Simulation summary

DFT-PBEsol predicts that AlW$_3$ (Fm$\bar{3}$m) has a lattice constant a of 6.265 Å, a calculated density of 15.63 g/cm³ and a mean nearest-neighbour distance of 2.713 Å.

PET-OMat-S (machine-learned potential) predicts that hcp Ni (biaxial ε$_∥$ = +1.5%, (0001) plane) (remark: without LO-TO splitting) has a highest Γ-point phonon frequency of 290 1/cm.